DFT (PBEsol) predicts that In3Ga2AlP6 (P3m1, #156) has an elastic stiffness c13 of 38.64 GPa, an elastic stiffness c33 of 157.5 GPa, an elastic stiffness c44 of 30.87 GPa, a Poisson's ratio (Voigt–Reuss–Hill average) of 0.280, an empirically predicted hardness HV of 5.758 GPa and a longitudinal sound velocity vl (polycrystalline) of 5.430 km/s. DFT (PBEsol) gives InGaAlP3 (P3m1, #156) an elastic stiffness c13 of 42.09 GPa, an elastic stiffness c33 of 156.8 GPa, an elastic stiffness c44 of 36.94 GPa, a Poisson's ratio (Voigt–Reuss–Hill average) of 0.271, an empirically predicted hardness HV of 6.353 GPa and a longitudinal sound velocity vl (polycrystalline) of 5.906 km/s. DFT (PBE) gives In2AlN3 (I-4m2, #119) an elastic stiffness c13 of 117.5 GPa, an elastic stiffness c33 of 192.8 GPa and an elastic stiffness c44 of 93.69 GPa. DFT (PBEsol) predicts that TaMoC2 (P-3m1) has an elastic stiffness c13 of 259.1 GPa, an elastic stiffness c33 of 669.4 GPa, an elastic stiffness c44 of 237.0 GPa, a Poisson's ratio (Voigt–Reuss–Hill average) of 0.247, a longitudinal sound velocity vl (polycrystalline) of 7.262 km/s and a speed of sound (shear waves, polycrystal) of 4.210 km/s. GFN1-xTB (tight binding) gives ordered Ge0.2Si0.8C (R3m, #160) an elastic stiffness c13 of 82.27 GPa, an elastic stiffness c33 of 430.6 GPa, an elastic stiffness c44 of 110.6 GPa, a Poisson's ratio (Voigt–Reuss–Hill average) of 0.229, an empirically predicted hardness HV of 19.61 GPa and a longitudinal sound velocity vl (polycrystalline) of 10.21 km/s. vdW-DF-cx gives Pb2GeSn (P-4m2) an elastic stiffness c13 of 30.87 GPa, an elastic stiffness c33 of 49.61 GPa, an elastic stiffness c44 of 19.63 GPa, a Poisson's ratio (Voigt–Reuss–Hill average) of 0.325, a longitudinal sound velocity vl (polycrystalline) of 2.843 km/s and a speed of sound (shear waves, polycrystal) of 1.448 km/s. PBE+D3(BJ) gives Pb2Pd (I4/mmm, #139) an elastic stiffness c13 of 51.39 GPa, an elastic stiffness c33 of 71.95 GPa, an elastic stiffness c44 of 8.97 GPa, a Poisson's ratio (Voigt–Reuss–Hill average) of 0.398, a longitudinal sound velocity vl (polycrystalline) of 2.558 km/s and a speed of sound (shear waves, polycrystal) of 1.055 km/s. DFT (PBE) predicts that ScAlO3 (R3m, #160) has an elastic stiffness c13 of 137.9 GPa, an elastic stiffness c33 of 286.4 GPa, an elastic stiffness c44 of 124.0 GPa, a Poisson's ratio (Voigt–Reuss–Hill average) of 0.287, a longitudinal sound velocity vl (polycrystalline) of 9.226 km/s and a speed of sound (shear waves, polycrystal) of 5.040 km/s. In experiments on ScAlO3 (perovskite, Pnma), the longitudinal speed of sound is 10.08 km/s (isotropic aggregate value) and the transverse speed of sound is 5.72 km/s (isotropic aggregate). DFT (PBEsol) gives Li2Ag (P6/mmm) an elastic stiffness c13 of 18.67 GPa, an elastic stiffness c33 of 114.0 GPa, an elastic stiffness c44 of 9.42 GPa, a Poisson's ratio (Voigt–Reuss–Hill average) of 0.323, a longitudinal sound velocity vl (polycrystalline) of 3.647 km/s and a speed of sound (shear waves, polycrystal) of 1.864 km/s. DFT (PBEsol) gives LiMgF2 (P4/mmm, #123) (pressurized to 10 GPa) an elastic stiffness c13 of 44.91 GPa, an elastic stiffness c33 of 95.72 GPa, an elastic stiffness c44 of 5.71 GPa and a Poisson's ratio (Voigt–Reuss–Hill average) of 0.374. r2SCAN+rVV10 gives ZrGeO4 (I-4m2, #119) an elastic stiffness c13 of 150.9 GPa, an elastic stiffness c33 of 278.7 GPa, an elastic stiffness c44 of 41.84 GPa, a Poisson's ratio (Voigt–Reuss–Hill average) of 0.365, a longitudinal sound velocity vl (polycrystalline) of 7.384 km/s and a speed of sound (shear waves, polycrystal) of 3.407 km/s. DFT (PBEsol) predicts that Al3As2Sb (P3m1) (on the lattice of Ga3As2Sb) has an elastic stiffness c13 of 38.20 GPa, an elastic stiffness c33 of 131.4 GPa, an elastic stiffness c44 of 30.60 GPa, a Poisson's ratio (Voigt–Reuss–Hill average) of 0.281, a longitudinal sound velocity vl (polycrystalline) of 5.383 km/s and a speed of sound (shear waves, polycrystal) of 2.972 km/s. DFT (r2SCAN) gives ordered Mg0.5Zn0.5Se (P3m1, #156) an elastic stiffness c13 of 35.95 GPa, an elastic stiffness c33 of 101.0 GPa, an elastic stiffness c44 of 17.73 GPa, a Poisson's ratio (Voigt–Reuss–Hill average) of 0.330, a longitudinal sound velocity vl (polycrystalline) of 4.496 km/s and a speed of sound (shear waves, polycrystal) of 2.264 km/s.